Crystal	System	Method	Remark	Result
cleavage of the Si–C bond in SiF₃-CH₃, a molecular model of low-k organosilicate glass, by the HF₂⁻ ion in water	2 additional explicit water molecules, 1 M etchant, associative mechanism	ωB97M-V/SMD//B3LYP-D4	this method missed its lab check; in ωB97M-V/SMD it lies below a neighboring minimum, so is no barrier from that side	Gibbs energy of the second transition state relative to the separated reactants (Si-F forms and H transfer, 25 °C) 37.4 kJ/mol
aqueous cleavage of the Ga-O bond of Ga(OH)2(H2O)-OZn(OH)(H2O)2 (a cluster model of an oxide of In, Ga, Zn or Sn, such as IGZO or ITO) by oxalic acid	microsolvated by 3 extra waters, 1 mol/L etchant, metal binds the entering ligand first	ωB97M-V/SMD//B3LYP-D4	this method missed its lab check; no saddle was found, so a constrained structure stands in for it; includes the metal's uptake of water; the metal may hold too few waters; forms with a further bridge, which can be much lower, were left out	Gibbs energy of the second transition state relative to the separated reactants (Ga-O forms, 25 °C) -34.8 kJ/mol; Gibbs energy of the fourth transition state relative to the separated reactants (Ga-O breaks, 25 °C) -25.3 kJ/mol
hydrolysis of the In–P bond in the InP cluster model In(OH)₂(H₂O)-PH₂ by H2O in aqueous solution	hydrolytic cleavage in neat water with 3 additional explicit waters	PBE0-D3(BJ)/SMD//B3LYP-D4	this method missed its lab check; no saddle was found, so a constrained structure stands in for it; includes the metal's uptake of water; the metal may hold too few waters	Gibbs energy of the second transition state relative to the separated reactants (In-P breaks, 25 °C) 100.5 kJ/mol
aqueous cleavage of the Zn-O bond of Zn(OH)(H2O)2-OIn(OH)2(H2O) (a cluster model of an oxide of In, Ga, Zn or Sn, such as IGZO or ITO) by oxalic acid	microsolvated by 3 extra waters, 1 mol/L etchant, metal binds the entering ligand first	LC-ωPBE-D3(BJ)/SMD//B3LYP-D4	this method missed its lab check; the vibrations don't confirm a saddle; includes the metal's uptake of water; the metal may hold too few waters; forms with a further bridge, which can be much lower, were left out	Gibbs energy of the second transition state relative to the separated reactants (Zn-O forms, 25 °C) -65.7 kJ/mol